DFT results

DFT-HSE06 run on O vacancy with Mg in place of Hf beside it near the interface of amorphous HfO2 on amorphous In2O3, 0.0 Å into the a-HfO2 from interface 1 (remark: one site in one model; this method missed its lab check) finished: thermodynamic transition level ε(+2/0) relative to the valence band maximum of amorphous In2O3 = 1.38 eV